Calculated properties

DFT-HSE06 run on HfZrTeSe3 [C2/m, No. 12] finished: volume = 30 Å³ per atom
DFT-HSE06 run on Mg15Zn4O19 [C2/m, No. 12] finished: calculated least direct gap = 5.47 eV, density = 4.33 g/cm³, energy above competing phases = 24 meV/atom
DFT-r2SCAN run on Ag3Sn5P6(211) surface [I-42m, No. 121] (remark: may be polar) finished: surface energy = 0.6 J/m²
DFT-r2SCAN run on ThMn2Pt3Sb3(051) surface [Imm2, No. 44] finished: surface energy = 1.0 J/m²